Q: What does DFT-r2SCAN give for tetragonal SrRhPdP2 (I-4m2)?
A: The field gradient Vzz (P) is 5.00 ×10²¹ V/m² and the field gradient's asymmetry (P) is 0.08.

Q: What does r2SCAN+U give for monoclinic Na2MoReO6 (P21/c)?
A: The quadrupole coupling size (Mo) is 0.315 MHz, the highest NQR line (Mo) is 0.091 MHz, the field gradient Vzz (Re) is -1.36 ×10²¹ V/m², the field gradient's asymmetry (Re) is 0.58, the quadrupole coupling size (Re) is 63.6 MHz and the highest NQR line (Re) is 18.1 MHz.

Task: estimate the DFT-r2SCAN result for orthorhombic Ta3Mo (Pmma).
Answer: electrons per atom (filled shells, Ta 5d) 4.0, band centre from the Fermi level (filled shells, Ta 5d) -1.91 eV, electrons per atom (filled shells, Mo 4d) 5.4 and band centre from the Fermi level (filled shells, Mo 4d) -1.97 eV

Q: What does DFT-r2SCAN give for rhombohedral La4MgZn2Ga (R-3m)?
A: The volume is 27.8 Å³ per atom.

Task: estimate the DFT-HSE06 result for Ca2AsAt (R-3m).
Answer: theoretical band gap 2.28 eV

Task: estimate the DFT-r2SCAN result for TiV12Mo6 (P-1).
Answer: field gradient Vzz (Ti) 0.77 ×10²¹ V/m², field gradient's asymmetry (Ti) 0.44, quadrupole coupling size (Ti) 4.62 MHz and highest NQR line (Ti) 0.971 MHz

Q: What does DFT-r2SCAN give for hexagonal V4AuGeN2 (P-6m2)?
A: The sizes of spin moments (with spin-orbit coupling, V) is 0.87 μB and the net spin moment (with spin-orbit coupling) is 0.18 μB per formula unit.

Task: estimate the DFT-r2SCAN result for tetragonal La2MgIr2 (P4/mbm).
Answer: states at Fermi level with spin-orbit coupling 0.22 per eV per atom and cohesive energy with spin-orbit coupling 5.01 eV/atom

Task: estimate the r2SCAN+rVV10 result for C18H10Ca2CuO14 (P-1).
Answer: elastic constant (C11) 32.8 GPa, elastic constant (C12) 16.6 GPa, elastic constant (C13) 11.8 GPa, elastic constant (C22) 109 GPa, elastic constant (C23) 18.2 GPa and elastic constant (C33) 78.8 GPa

Q: What does r2SCAN+rVV10 give for orthorhombic CsNiUS3 (Cmcm)?
A: The site moments (Ni) is -0.70 μB and the site moments (U) is 1.70 μB.

Q: What does DFT-r2SCAN give for tetragonal YFe2B2C (I4/mmm)?
A: The unscreened plasma energy of free electrons is 2.89 eV, the least unscreened plasma energy over polarisations is 1.70 eV, the lowest plasmon is 19.06 eV, the sunlight absorbed by an opaque piece is 45 %, the daylight through a 10 nm film is 25 % and the width of hyperbolic range is 0.00 eV.

Task: estimate the DFT-r2SCAN result for orthorhombic Pd2Au3 (Cmcm).
Answer: shear modulus 39.5 GPa, Young's modulus 110 GPa, Poisson ratio 0.39, density 16.2 g/cm³, hydrostatic bulk modulus 163 GPa and universal anisotropy index 0.88